First-principles data

When the aqueous reaction between the NH2O⁻ anion and Si(SiH3)2F-H (a cluster analogue of silicon) that breaks the Si–H bond (microsolvated by 3 extra waters, 1 mol/L etchant, associative route, not the most favorable path found) is calculated with DLPNO-CCSD(T)/CBS//B3LYP-D4 plus ωB97M-V/SMD solvation (remark: this method missed its lab check; rough, as a constrained structure stands in for a saddle), the activation free energy at 25 °C (largest rise from the reactants or any earlier minimum) is 87.3 kJ/mol. When hydrolytic cleavage of the germanium–oxygen bond of the GeO model compound Ge(OH)-OGeOH by H2O in an aqueous medium (associative mechanism, in pure water, 3 extra water molecules treated explicitly) is calculated with PBE0-D3(BJ)/SMD//B3LYP-D4 (remark: this method missed its lab check), the free energy of the pre-reaction complex with respect to the isolated reactants at 25 °C is 17.2 kJ/mol, the free energy of intermediate 1 (adduct) at 25 °C with respect to the separated reactants is -12.4 kJ/mol, the ΔG‡ of TS2 (3 H transfers) measured from the separated reactants at 25 °C is 13.8 kJ/mol, the ΔG(IM2) relative to isolated reactants (adduct, T = 25 °C) is -8.0 kJ/mol, the Gibbs energy of the third transition state relative to the separated reactants (Ge-O forms and Ge-O breaks, 25 °C) is 12.7 kJ/mol and the ΔG of the product complex vs. separated reactants (25 °C) is -3.5 kJ/mol. When one impact of a neutral 25 eV Kr atom on Mo(110) with 0.5 ML O in threefold hollows, (2×1) (along the surface normal, aiming point 0.1 Å from the uppermost Mo atom, trajectory missing O 1.1 Å above the top by 1.77 Å and O 1.1 Å above the top by 1.78 Å, 0 K slab, at the instant of maximum force on the projectile) is calculated with DFT (r2SCAN) (remark: not checked against measurements; one trajectory, not a mean), the P.E. w.r.t. the resting slab and a non-interacting projectile is 14.78 eV. When a C–C defect pair (C_Si–C_Si) in β-Si3N4 (spin-polarized, total moment 1 μB at charge state -1 and 0 μB at charge state -2, not the lowest-energy structure but a metastable one at charge state -1) is calculated with HISS (remark: one charge is never the lowest (negative U); from an extrapolated curve; such barriers missed their lab check, and real ones can be far lower), the classical hole trapping barrier from configuration-coordinate potential energy curves, defect charge -2 before capture is 0.30 eV. We ran harmonic transition-state theory on r2SCAN+rVV10//rev-vdW-DF2 on H loss from SiH2I2* to give SiHI2* and H* on the Si-terminated (112) facet of tetragonal-phase WSi2 already carrying 5.6 I adatoms per nm² (slab area 1.24 × 10⁻¹⁴ cm² per cell) (remark: the same calculation in rev-vdW-DF2 missed its lab check on clean surfaces' barriers; the surface itself rearranges; the layer has a lower arrangement that the search missed; the barrier may be too high, as the path starts above the reactants' lowest state; the layer rearranges into a higher form than its reference, and a lower one may exist; may include a further rebuilding of the surface; a lower path, on which other bonds change too, may exist) and found that its log10 of the forward rate coefficient in s⁻¹ at 200 °C is -13.3, its log10 of the forward rate coefficient in s⁻¹ at 300 °C is -8.8 and its log10 of the forward rate coefficient in s⁻¹ at 400 °C is -5.6. We ran r2SCAN+rVV10 on rev-vdW-DF2 geometries on an ordered monolayer of the sulfonic acid C4H10O3S (R-SO3H → RSO3* + ½ H2, R = butyl) on bare Cu(100) substrate (remark: not checked against measurements; a small difference, which magnifies errors) and found that its differential reaction energy per molecule from 3.94 to 4.51 molecules/nm² (negative = favorable) is -2.0 eV and its differential reaction energy per molecule from 4.51 to 5.26 molecules/nm² (negative = favorable) is -1.1 eV. We ran RPBE on a single Pt adatom on the Zr(0001) surface (remark: the same calculation in r2SCAN+rVV10 missed its lab check on barriers; the program warned about an electronic state; the slab's magnetism may be an artefact) and found that its adatom migration barrier for hopping in the most favorable direction is 0.285 eV. We ran DFT (r2SCAN) on B substituting for Sb in cubic ordered AlSb0.125As0.875 (F-43m) (alloy with ordered site occupancies) and found that its unpaired-electron count n_unp at a net charge of -1 is 1, its unpaired-electron count n_unp at a net charge of -2 is 0.0 and its B site-projected magnetic moment inside the PAW augmentation sphere, defect charge -1 is 0.17 Bohr magnetons. When an extra Rh atom in amorphous ZrO2 (charge 0, mean over cells) is calculated with DFT (r2SCAN) (remark: a learned potential made the glass), the Bader charge of Rh at the start of migration is 0.22 e, the total magnetic moment in the initial state of migration is 1 Bohr magnetons, the NN distance of Rh (initial state, IS, of the migration path) is 2.09 angstrom and the initial-state strain energy of the glass matrix for migration is 0.76 eV. When zinc blende Al0.75Sc0.25N with Ca on 2.08% of the cation sites and Si on 2.08% of the cation sites (stress-free, one quasi-random Al34Sc12SiCaN48 cell) is calculated with DFT (PBEsol) (remark: not checked against measurements), the a-axis lattice parameter is 4.507 angstrom. We ran LAK on r2SCAN geometries on α-Ga2O3 (R-3c) with Cl on 4.17% of the O sites (2.6×10²¹ cm⁻³) (periodic array of neutral dopants, at the undoped r2SCAN lattice, no spin-orbit coupling) (remark: the same calculation in HSE06 missed its lab check) and found that its electron optical mass parallel to c for the rigid-band host at equal carrier concentration is 0.559 m_0 and its in-plane (⊥ c) electron optical mass for the rigid-band host at equal carrier concentration is 0.521 m_0. We ran r2SCAN on PBEsol geometries on disorder due to antisite defects in cubic PtAl2 (Fm-3m) (long-range atomic order 0.00, ordered limit 1, random limit 0) (remark: the lattice partly rebuilt itself on relaxing; a cell changed shape, which a film might not allow) and found that its N(EF) is 0.27 states/(eV atom) and its ΔE per atom with respect to the ideal crystal is 0.284 eV per atom. When an O atom (bonded to 2 Ga and 1 Zn; 3.88 Å from the defect) at an O vacancy with one H 2.4 Å away (charge -1; as H on metal; the missing O was bonded to 3 Ga; the metals nearest to the vacant site are Ga at 1.5 Å, Ga at 1.7 Å, Ga at 2.1 Å, Ga at 3.1 Å and Zn at 3.4 Å) in amorphous Ga-Zn mixed oxide with a molar Ga-to-Zn ratio of 5:1 is calculated with HSE06 on r2SCAN geometries (remark: such values missed their lab check; a learned potential made the glass; metals trap two of the electrons), the nuclear quadrupole coupling constant C_Q of ¹⁷O is 5.98 MHz. When Mo-doped α-Ga2O3 (R-3c) with 6.25% of the Ga sites substituted (2.6×10²¹ cm⁻³) (periodic neutral impurities, r2SCAN lattice of the undoped host, spin-orbit coupling neglected) is calculated with HSE06 on r2SCAN geometries (remark: not checked against measurements), the total spin moment per impurity is 3 Bohr magnetons, the local spin moment m_Mo is 2.52 Bohr magnetons and the magnetic moment on the ligands of Mo is 0.10 Bohr magnetons. When an O atom (bonded to 1 In and 3 Zn; 3.12 Å from the defect) at an O vacancy (charge +2; the missing O was bonded to 2 In and 2 Zn; nearest metals Zn at 2.2 Å, In at 2.5 Å, In at 2.6 Å, Zn at 2.7 Å and Zn at 3.1 Å) in amorphous In-Zn mixed oxide with a molar In-to-Zn ratio of 1:2 is calculated with DFT (r2SCAN) (remark: such values missed their lab check; a learned potential made the glass), the nuclear quadrupole coupling constant C_Q of ¹⁷O is 2.15 MHz and the electric-field-gradient (EFG) asymmetry η is 0.76. We ran DFT (r2SCAN) on Sc-doped InGaZnO4 (R3m, 11.1% of Zn sites substituted, 1.4×10²¹ cm⁻³) (gallium and zinc occupying different crystal layers, neutral dopant superlattice, r2SCAN cell parameters of the undoped host, SOC excluded) (remark: the same calculation in HSE06 missed its lab check) and found that its Fermi level position with respect to the valence band edge (EF − Ev) is 3.234 eV, its energy upshift ΔE of the fundamental absorption edge is 1.498 eV, its m*_opt (electrons) is 0.472 m_0 and its ωp (unscreened) is 2.00 eV. When the reaction SiH2Cl2* → SiH2Cl* + Cl* on Ni-terminated δ-Ni2Si(100) (axes b < a < c) precovered with 2.9 CH2CHCH2 per nm² (slab area 1.05 × 10⁻¹⁴ cm² per cell) is calculated with RPBE//rev-vdW-DF2 (remark: not checked against measurements; the layer rearranges into a higher form than its reference, and a lower one may exist), the reaction energy for separately adsorbed reactants and products is -0.02 eV. When a free-standing (100) film of 6 cation layers cut from antipolar orthorhombic (Pbca) ZrO2 (indexed on a 10.1 × 5.3 × 5.1 Å cell, with 1 HCl taken up on each face per 27 Å² cell) is calculated with HSE06 on r2SCAN+rVV10 geometries (remark: not checked against measurements; the bare film is only metastable; sensitive to the arrangement of H), the ΔIP vs. bare film (bulk VBM reference, mean of both surfaces) is 0.64 eV. When an In atom (bonded to 5 O; 3.64 Å from the defect) at interstitial H (charge +1; as a hydroxyl; nearest metals Zn at 2.4 Å, In at 2.5 Å, In at 2.6 Å, In at 2.7 Å and In at 3.0 Å) in amorphous multicomponent oxide with In, Ga and Zn cations in a mole ratio of 5:1:6 is calculated with HSE06 on r2SCAN geometries (remark: such values missed their lab check, which had only other elements; a learned potential made the glass; the structure isn't a minimum in HSE06), the ¹¹⁵In quadrupolar coupling constant C_Q is 244 MHz. When Mn substituting for Si in sinoite (Si2N2O) (N↑ − N↓ equivalent to 4 μB at q = -1 and 5 μB at q = -2) is calculated with HISS (remark: from an extrapolated curve; such barriers missed their lab check, and real ones can be far lower), the classical hole trapping barrier from configuration-coordinate potential energy curves, defect charge -2 before capture is 1.89 eV. We ran DFT (PBEsol) on a single Na adatom on monolayer h-BN (remark: the same calculation in r2SCAN+rVV10 missed its lab check on metal adatoms) and found that its energy change on adsorbing an isolated atom on the surface (negative if bound) is -0.054 eV. We ran r2SCAN+rVV10 on r2SCAN geometries on brittle cleavage along a (111) sheet of C solutes occupying Si lattice sites in cubic CoSi2 (Fm-3m) (CaF2-type structure, C areal density 2.05 nm⁻² or 1 per 4 in-plane primitive cells, neutral supercell, cut between layers spaced 1.53 Å, Si outermost on both faces) (remark: not checked against measurements; r2SCAN probably overstates the clean faces' magnetism) and found that its change in rigid work of separation per C atom relative to the pure crystal is 0.34 eV, its peak cohesive stress in unrelaxed cleavage, approximated by the stress at r2SCAN's peak-stress opening is 32.7 GPa and its estimated change in peak cohesive stress (σ_max − σ_max,pure)/σ_max,pure at the r2SCAN peak-traction opening is 2.6 %. We ran optB86b-vdW on r2SCAN geometries on diffusion of interstitial Ni in hexagonal HfB2 (P6/mmm) (remark: not checked against measurements) and found that its activation energy for migration within the (001) plane is 1.89 eV, its migration barrier in all three dimensions is 2.30 eV, its energy of the true interstitial relative to the lowest-energy configuration, in which it occupies a host site is 1.77 eV and its migration barrier for purely interstitial diffusion, without occupying a host lattice site is 0.12 eV. When gaseous Cu(Me-amd)2 (name: bis(N,N'-dimethylacetamidinato)copper) is calculated with G0W0@ωB97X-D3(BJ)//ωB97X-D3(BJ) (remark: not checked against measurements), the IE of occupied level 13, numbered from the top with degenerate levels merged is 11.0 eV, the IE of occupied level 14, numbered from the top with degenerate levels merged is 11.1 eV, the IE of occupied level 15, numbered from the top with degenerate levels merged is 11.1 eV, the IE of occupied level 16, numbered from the top with degenerate levels merged is 11.3 eV, the IE of occupied level 17, numbered from the top with degenerate levels merged is 11.6 eV and the IE of occupied level 18, numbered from the top with degenerate levels merged is 11.6 eV. We ran LAK on r2SCAN geometries on an O atom (neighbours Ga at 1.83 Å (which has 4 O), Ga at 1.88 Å (4 O), Ga at 2.02 Å (4 O); H at 2.23 Å; 2.1 Å from the defect) at an O vacancy holding one H (charge +1; as H on metal; the missing O was bonded to 3 Ga; nearest metals Ga at 1.7 Å, Ga at 1.9 Å, Ga at 2.3 Å, Ga at 3.0 Å and Ga at 3.7 Å) in Ga2O3 in the amorphous state (remark: such values missed their lab check; a learned potential made the glass) and found that its nuclear quadrupole coupling constant C_Q of ¹⁷O is 4.78 MHz and its electric-field-gradient (EFG) asymmetry η is 0.38. When a shorted capacitor of wurtzite Al0.67Sc0.33N (0001) between Ti-ended TiN(111) electrodes (8 cation planes thick, ordered alloy with zigzag chains of the rarer cation, rock-salt TiN strained to fit the film, abrupt single-domain model, polarized from bottom to top, with one N moved from the film's outermost layer into the electrode at the bottom interface, one per 55 Å², neutral cell) is calculated with LDA on r2SCAN+rVV10 geometries (remark: not checked against measurements; the electrode is strained by up to 5.6%), the total-energy change for uptake of that nitrogen atom by the electrode is 8.42 eV. We ran G0W0@ωB97X-D3(BJ)//ωB97X-D3(BJ) on gaseous Fe(C6H6)(C4H6) (name: (benzene)(butadiene)iron) (remark: not checked against measurements) and found that its IE of occupied level 1, numbered from the top with degenerate levels merged is 6.5 eV, its IE of occupied level 2, numbered from the top with degenerate levels merged is 7.0 eV, its IE of occupied level 3, numbered from the top with degenerate levels merged is 7.3 eV, its IE of occupied level 4, numbered from the top with degenerate levels merged is 8.6 eV, its IE of occupied level 5, numbered from the top with degenerate levels merged is 10.5 eV and its IE of occupied level 6, numbered from the top with degenerate levels merged is 10.7 eV. We ran r2SCAN+rVV10 on a single Ta adatom on the Mg(0001) surface (remark: this method missed its lab check on metal adatoms) and found that its energy change on adsorbing an isolated atom on the surface (negative if bound) is -2.828 eV. We ran r2SCAN-D4//ωB97X-D3(BJ) on the gas-phase abstraction Cu(P(CH3)3)(acac) + Cl → Cu(CH3C(O)CHC(CH2)O)(P(CH3)3) + HCl (acac: acetylacetonate) (remark: the same calculation in ωB97M-V missed its lab check on transition metals' reaction enthalpies) and found that its enthalpy change from reactants to products at 298 K is -56.6 kJ/mol. We ran optB88-vdW//rev-vdW-DF2 on the reaction Ru(dmbd)(CO)3* → Ru(CO)3* + dmbd* on Al-terminated RuAl(100) precovered with 6.2 CH3 per nm² (1.61 nm² cell, dmbd: 2,3-dimethylbutadiene) (remark: the same calculation in rev-vdW-DF2 missed its lab check on clean surfaces' barriers; a lower path may have been missed; DFT didn't follow the whole path) and found that its activation barrier relative to the adsorbed reactant is 1.27 eV and its ETS relative to the gas-phase reactant is 0.40 eV. We ran ωB97M-V/SMD//B3LYP-D4 on the cleavage of the Si–Cl bond in the Si(SiH3)3–Cl cluster model of halogen-etched silicon by OH⁻ in aqueous solution (6 additional explicit water molecules, 1 M etchant, direct pathway without adduct formation) (remark: this method missed its lab check) and found that its electronic energy of the reactant complex relative to the isolated reactants is -34.4 kJ/mol and its product complex (PC) electronic energy relative to infinitely separated reactants is -144.4 kJ/mol. We ran r2SCAN+rVV10 on the band of the symmetric Hf-O stretch of OH bonded to two Hf (mixed with the bend of OH bonded to two Hf; Hf-O stretch of OH bonded to two Hf; 2 modes per cell) at the reacting site after the step O-H* + HfCl4 → O-HfCl3* + HCl on hydroxylated (-111) surface of monoclinic HfO2 with 2.3 terminal OH/nm² and 2.3 bridging OH/nm² (computational cell 1.3 nm² in area) (remark: the product may have lower forms; less sure, as it couples to atoms that were held) and found that its proportion of the band due to the named motion is 49 %.